Computed values

| Formula | System | Functional | Remark | Position of the reacted slab's lowest empty electronic state relative to E_vac after release of any product gas [eV] |
|---|---|---|---|---|
| α-cristobalite SiO2(101) surface with 4.9 single silanol groups/nm² | reaction Ga-O-H* + Ti(OMe)4 → Ga-O-Ti(OMe)3* + MeOH (next cycle's ligand exchange; following O-H* + GaMe3 → O-GaMe2* + CH4 and then O-GaMe2* + H2O → O-GaMe(OH)* + CH4 and then O-GaMe(OH)* + H2O → O-Ga(OH)2* + CH4; the grafted Ga is bonded to one O and one OH of the surface), cell area 1.63 nm² | HSE06-D3(BJ)//r2SCAN+rVV10 | the reference surface relaxed to a lower form; the starting fragment isn't quite the equation's | -1.78 |
| hydroxylated α-Al2O3(0001), with 15.3 bridging OH per nm² | reaction O-H* + (O)2Ti(OiPr)2* → (O)3Ti(OiPr)* + iPrOH (later ligand exchange; following O-H* + Ti(OiPr)4 → O-Ti(OiPr)3* + iPrOH and then O-H* + O-Ti(OiPr)3* → (O)2Ti(OiPr)2* + iPrOH; the grafted Ti is bonded to two O and one OH of the surface), cell area 1.37 nm² | HSE06-D3(BJ)//r2SCAN+rVV10 | - | -0.75 |